Calculated properties

* InVO4 in I41/a: r²SCAN absorption edge at α = 10 μm⁻¹ 3.201 eV, index of refraction n for 589 nm light 2.621, index of refraction n for 193 nm light 2.511
* LiBS<sub>2</sub> in I-42d: r²SCAN absorption edge at α = 10 μm⁻¹ 4.876 eV, power reflection coefficient at 589 nm 17.44 %, index of refraction n for 589 nm light 2.434, imaginary refractive index (589 nm) 0.000, index of refraction n for 193 nm light 3.199, imaginary refractive index (193 nm) 1.721
* Pb<sub>3</sub>SnS<sub>2</sub>Te<sub>2</sub> in Cm: HSE06 absorption edge at α = 10 μm⁻¹ 1.486 eV, power reflection coefficient at 589 nm 50.60 %, index of refraction n for 589 nm light 5.502, imaginary refractive index (589 nm) 1.508, index of refraction n for 193 nm light 1.014, imaginary refractive index (193 nm) 1.768
* NaNbO<sub>3</sub> in P4mm: HSE06 absorption edge at α = 10 μm⁻¹ 4.290 eV, power reflection coefficient at 589 nm 12.37 %, index of refraction n for 589 nm light 2.085, imaginary refractive index (589 nm) 0.000, index of refraction n for 193 nm light 2.543, imaginary refractive index (193 nm) 1.226